Calculated properties

(001) ordered Ge0.5Si0.5O2 surface [P21/c], thickness t = 4.7 Å; LDA; surface energy 1.41 J/m²
(10-10) BiPd surface [P63/mmc], thickness t = 3.7 Å; GGA-PBE (remark: doubtful: it includes the strain energy of another functional's geometry); surface energy 0.55 J/m²